Relaxed structures from a DFT study of MgCp2 adsorbed on bare Mo(110)

They can include metastable forms and reference structures, such as a clean host or a free molecule. Learned potentials proposed many of the starting structures, and made any amorphous part.

A slab (C10H10MgMo64), relaxed in r2SCAN+rVV10 with the first 32 atoms held:
85
Lattice="10.8912 0 0 -3.6304 10.2683 0 0 0 28" pbc="T T F"
Mo 0.908 1.284 5
Mo 3.63 1.284 5
Mo 6.353 1.284 5
Mo 9.076 1.284 5
Mo 0 3.851 5
Mo 2.723 3.851 5
Mo 5.446 3.851 5
Mo 8.168 3.851 5
Mo -0.908 6.418 5
Mo 1.815 6.418 5
Mo 4.538 6.418 5
Mo 7.261 6.418 5
Mo -1.815 8.985 5
Mo 0.908 8.985 5
Mo 3.63 8.985 5
Mo 6.353 8.985 5
Mo 0 0 7.223
Mo 2.723 0 7.223
Mo 5.446 0 7.223
Mo 8.168 0 7.223
Mo -0.908 2.567 7.223
Mo 1.815 2.567 7.223
Mo 4.538 2.567 7.223
Mo 7.261 2.567 7.223
Mo -1.815 5.134 7.223
Mo 0.908 5.134 7.223
Mo 3.63 5.134 7.223
Mo 6.353 5.134 7.223
Mo -2.723 7.701 7.223
Mo 0 7.701 7.223
Mo 2.723 7.701 7.223
Mo 5.446 7.701 7.223
Mo 0.902 1.274 9.438
Mo 9.062 1.266 9.421
Mo 5.429 3.831 9.425
Mo 8.154 3.853 9.448
Mo 4.552 6.426 9.422
Mo -1.799 9.009 9.421
Mo 6.351 8.994 9.449
Mo 3.618 1.292 9.472
Mo 6.363 1.273 9.456
Mo -0.009 3.873 9.484
Mo 2.688 3.856 9.466
Mo -0.895 6.415 9.461
Mo 1.826 6.417 9.454
Mo 7.266 6.411 9.459
Mo 0.917 8.983 9.456
Mo 3.644 8.961 9.476
Mo 4.608 2.518 11.545
Mo 9.956 2.494 11.503
Mo -0.001 0.025 11.591
Mo 2.729 0.016 11.556
Mo 7.284 2.545 11.61
Mo 3.624 5.106 11.569
Mo 6.327 5.139 11.593
Mo -2.719 7.745 11.56
Mo 0.034 7.705 11.578
Mo 2.735 7.709 11.567
Mo 1.822 10.264 11.607
Mo 4.564 10.261 11.586
Mo 0.893 5.174 11.714
Mo 5.53 7.636 11.75
Mo 1.796 2.592 11.766
Mo 9.012 5.18 11.846
C 2.417 4.452 13.473
H 3.481 4.908 13.518
C 6.323 6.297 13.641
C -2.253 6.912 13.647
C 7.239 7.459 13.643
C 7.191 5.066 13.682
Mg -0.581 3.73 13.844
H 3.138 2.363 13.98
C 2.32 3.082 14.026
C 8.598 5.459 13.972
H -1.472 7.511 14.111
H 6.801 4.179 14.177
C 1.408 5.229 14.208
H 1.437 6.309 14.258
H 5.443 6.314 14.279
H 7.022 8.315 14.275
H 8.991 5.195 14.969
C 1.454 3.125 15.164
C 0.941 4.415 15.306
H 1.278 2.292 15.831
H 0.337 4.772 16.134

A slab (C10H10MgMo64), relaxed in r2SCAN+rVV10 with the first 32 atoms held:
85
Lattice="10.8912 0 0 -3.6304 10.2683 0 0 0 28" pbc="T T F"
Mo 0.908 1.284 5
Mo 3.63 1.284 5
Mo 6.353 1.284 5
Mo 9.076 1.284 5
Mo 0 3.851 5
Mo 2.723 3.851 5
Mo 5.446 3.851 5
Mo 8.168 3.851 5
Mo -0.908 6.418 5
Mo 1.815 6.418 5
Mo 4.538 6.418 5
Mo 7.261 6.418 5
Mo -1.815 8.985 5
Mo 0.908 8.985 5
Mo 3.63 8.985 5
Mo 6.353 8.985 5
Mo 0 0 7.223
Mo 2.723 0 7.223
Mo 5.446 0 7.223
Mo 8.168 0 7.223
Mo -0.908 2.567 7.223
Mo 1.815 2.567 7.223
Mo 4.538 2.567 7.223
Mo 7.261 2.567 7.223
Mo -1.815 5.134 7.223
Mo 0.908 5.134 7.223
Mo 3.63 5.134 7.223
Mo 6.353 5.134 7.223
Mo -2.723 7.701 7.223
Mo 0 7.701 7.223
Mo 2.723 7.701 7.223
Mo 5.446 7.701 7.223
Mo 0.904 1.273 9.445
Mo 5.406 3.831 9.423
Mo 8.16 3.852 9.433
Mo 4.541 6.437 9.445
Mo 7.275 6.42 9.444
Mo -1.806 9.011 9.426
Mo 0.926 9.009 9.421
Mo 3.627 1.282 9.46
Mo 6.364 1.288 9.452
Mo 9.076 1.278 9.453
Mo -0.014 3.852 9.465
Mo 2.687 3.855 9.458
Mo -0.897 6.391 9.466
Mo 1.831 6.411 9.472
Mo 3.633 8.975 9.478
Mo 6.358 8.988 9.471
Mo 6.354 5.078 11.511
Mo 0.015 7.792 11.478
Mo 0.01 0.047 11.579
Mo 2.704 0.001 11.599
Mo 5.427 0.006 11.59
Mo 4.503 2.543 11.599
Mo 7.268 2.533 11.559
Mo 1.835 2.604 11.642
Mo 9.923 2.568 11.57
Mo 8.146 7.721 11.649
Mo 4.53 10.244 11.614
Mo 9.041 5.109 11.725
Mo 3.676 5.184 11.656
Mo 2.687 7.702 11.655
Mo 5.473 7.772 11.65
Mo 0.879 5.1 11.856
C 7.36 5.643 13.435
C 3.187 3.592 13.538
H 6.506 4.886 13.493
C 7.022 7.09 13.601
C 1.672 3.703 13.651
C 2.623 5.871 13.681
H 5.93 7.373 13.691
C 3.738 4.937 13.781
Mg -0.543 6.62 13.791
H 3.7 2.753 14.023
C 1.345 5.134 13.958
H 2.734 6.892 14.063
H 1.119 2.952 14.211
H 4.606 5.106 14.405
C 8.432 5.329 14.365
H 8.653 4.32 14.686
C 7.85 7.557 14.695
H 0.897 5.296 14.955
H 7.825 8.563 15.091
C -2.271 6.506 15.191
H -1.658 6.554 16.088

A slab (C10H10MgMo64), relaxed in rev-vdW-DF2 with the first 32 atoms held:
85
Lattice="10.9054 0 0 -3.6351 10.2817 0 0 0 28.0364" pbc="T T F"
Mo 0.909 1.286 5.007
Mo 3.635 1.286 5.007
Mo 6.361 1.286 5.007
Mo 9.088 1.286 5.007
Mo 0 3.856 5.007
Mo 2.727 3.856 5.007
Mo 5.453 3.856 5.007
Mo 8.179 3.856 5.007
Mo -0.909 6.426 5.007
Mo 1.817 6.426 5.007
Mo 4.544 6.426 5.007
Mo 7.27 6.426 5.007
Mo -1.817 8.997 5.007
Mo 0.909 8.997 5.007
Mo 3.635 8.997 5.007
Mo 6.361 8.997 5.007
Mo 0 0 7.232
Mo 2.727 0 7.232
Mo 5.453 0 7.232
Mo 8.179 0 7.232
Mo -0.909 2.57 7.232
Mo 1.817 2.57 7.232
Mo 4.544 2.57 7.232
Mo 7.27 2.57 7.232
Mo -1.817 5.141 7.232
Mo 0.909 5.141 7.232
Mo 3.635 5.141 7.232
Mo 6.361 5.141 7.232
Mo -2.727 7.711 7.232
Mo 0 7.711 7.232
Mo 2.727 7.711 7.232
Mo 5.453 7.711 7.232
Mo 9.073 1.267 9.431
Mo 5.437 3.839 9.435
Mo 4.56 6.435 9.434
Mo -1.801 9.02 9.432
Mo 0.905 1.277 9.452
Mo 3.623 1.294 9.482
Mo 6.372 1.276 9.466
Mo -0.008 3.879 9.495
Mo 2.691 3.86 9.477
Mo 8.165 3.861 9.462
Mo -0.897 6.421 9.474
Mo 1.829 6.425 9.468
Mo 7.278 6.419 9.467
Mo 0.919 8.997 9.467
Mo 3.649 8.974 9.487
Mo 6.361 9.005 9.461
Mo 9.97 2.501 11.517
Mo 0.001 0.025 11.605
Mo 2.732 0.018 11.574
Mo 4.613 2.524 11.559
Mo 7.29 2.546 11.618
Mo 3.629 5.108 11.583
Mo 6.341 5.147 11.608
Mo 0.037 7.722 11.592
Mo 2.744 7.719 11.584
Mo -2.721 7.752 11.572
Mo 1.825 10.276 11.621
Mo 4.57 10.268 11.601
Mo 0.889 5.184 11.732
Mo 1.803 2.598 11.77
Mo 5.523 7.651 11.751
Mo 9.031 5.185 11.854
C 2.421 4.465 13.492
H 3.498 4.914 13.537
C 7.179 5.087 13.715
C 6.317 6.321 13.657
C -2.269 6.935 13.677
C 7.24 7.484 13.659
Mg -0.6 3.72 13.87
H 3.138 2.365 14
C 2.317 3.092 14.046
C 8.591 5.478 13.995
H -1.481 7.537 14.142
H 6.782 4.197 14.215
C 1.42 5.252 14.232
H 1.444 6.341 14.275
H 5.418 6.345 14.283
H 7.016 8.357 14.279
H 8.994 5.209 14.995
C 1.447 3.138 15.185
C 0.939 4.439 15.327
H 1.267 2.302 15.861
H 0.337 4.805 16.162

A slab (C10H10MgMo64), relaxed in vdW-DF2 with the first 32 atoms held:
85
Lattice="11.1831 0 0 -3.7277 10.5435 0 0 0 28.7504" pbc="T T F"
Mo 0.932 1.318 5.134
Mo 3.727 1.318 5.134
Mo 6.523 1.318 5.134
Mo 9.319 1.318 5.134
Mo 0 3.954 5.134
Mo 2.796 3.954 5.134
Mo 5.592 3.954 5.134
Mo 8.387 3.954 5.134
Mo -0.932 6.59 5.134
Mo 1.864 6.59 5.134
Mo 4.66 6.59 5.134
Mo 7.456 6.59 5.134
Mo -1.864 9.226 5.134
Mo 0.932 9.226 5.134
Mo 3.727 9.226 5.134
Mo 6.523 9.226 5.134
Mo 0 0 7.417
Mo 2.796 0 7.417
Mo 5.592 0 7.417
Mo 8.387 0 7.417
Mo -0.932 2.636 7.417
Mo 1.864 2.636 7.417
Mo 4.66 2.636 7.417
Mo 7.456 2.636 7.417
Mo -1.864 5.272 7.417
Mo 0.932 5.272 7.417
Mo 3.727 5.272 7.417
Mo 6.523 5.272 7.417
Mo -2.796 7.907 7.417
Mo 0 7.907 7.417
Mo 2.796 7.907 7.417
Mo 5.592 7.907 7.417
Mo 0.93 1.308 9.705
Mo 3.728 1.317 9.715
Mo 6.523 1.319 9.71
Mo 9.311 1.315 9.682
Mo 5.588 3.945 9.692
Mo -0.005 3.958 9.701
Mo 2.804 3.959 9.705
Mo 8.372 3.965 9.717
Mo -0.948 6.599 9.717
Mo 1.864 6.598 9.683
Mo 4.671 6.582 9.718
Mo 7.451 6.592 9.717
Mo -1.856 9.232 9.692
Mo 0.931 9.225 9.71
Mo 3.739 9.217 9.71
Mo 6.534 9.216 9.718
Mo 0.02 0.033 11.869
Mo 2.81 0.011 11.905
Mo 5.59 0.001 11.905
Mo 8.396 0.01 11.883
Mo 1.871 2.631 11.91
Mo 4.654 2.618 11.905
Mo 7.453 2.625 11.883
Mo 10.237 2.649 11.904
Mo -1.809 5.235 11.93
Mo 3.704 5.243 11.87
Mo 0.914 5.279 11.907
Mo 0.009 7.915 11.883
Mo 2.789 7.896 11.884
Mo 6.511 5.27 11.976
Mo -2.799 7.919 11.977
Mo 5.553 7.933 11.972
C 8.185 6.105 14.336
Mg 0.536 3.544 14.434
C 6.841 5.599 14.383
C 5.961 6.741 14.414
C 8.152 7.538 14.389
C 6.763 7.929 14.415
H 9.073 5.506 14.509
H 6.57 4.599 14.688
H 4.913 6.705 14.666
H -2.204 8.164 14.692
H 6.405 8.914 14.671
C -0.825 3.682 16.413
H 9.28 3.735 16.372
C 0.072 4.793 16.433
H -0.205 5.837 16.408
H -0.438 1.482 16.53
C -0.049 2.488 16.502
C 1.401 4.284 16.535
C 1.327 2.859 16.577
H 2.303 4.874 16.593
H 2.162 2.182 16.67
